{"formula": "B2 AlRu", "sg": "Pm-3m", "case": "zirconium replacing aluminum, 1 in 16", "xc": "DFT (PBEsol)", "substitution energy E_sub [eV]": -0.08}
{"formula": "BiGe2InTe5", "sg": "P3m1", "case": "silicon replacing indium, 1 in 4", "xc": "rVV10", "substitution energy E_sub [eV]": 0.80}
{"formula": "Ti3Ni4", "sg": "R-3", "case": "Lu substituting for Ti, 1 in 12", "xc": "DFT (PBEsol)", "substitution energy E_sub [eV]": 0.30}
{"formula": "SrRuO3", "sg": "I4/mcm", "case": "Si substituting for O (6-fold site), 1 in 24", "xc": "HSE06 hybrid DFT", "substitution energy E_sub [eV]": 5.49}
{"formula": "Al2Mo3Ti3", "sg": "R32", "case": "tungsten replacing molybdenum, 1 in 12", "xc": "r2SCAN meta-GGA", "substitution energy E_sub [eV]": 0.30}
{"formula": "Al8C3N4", "sg": "R-3m", "case": "Cl substituting for N (site 2 of 2), 1 in 12", "xc": "r2SCAN+D4", "substitution energy E_sub [eV]": 5.53}
{"formula": "Al3InP3Sb", "sg": "R3m", "case": "zinc replacing aluminum (next to 4 P), 1 in 12", "xc": "rVV10", "substitution energy E_sub [eV]": 0.74}
{"formula": "wolframite-type GaO4Ta", "case": "platinum replacing gallium, 1 in 4", "xc": "MACE-MPA-0 (machine-learned potential)", "substitution energy E_sub [eV]": 4.29}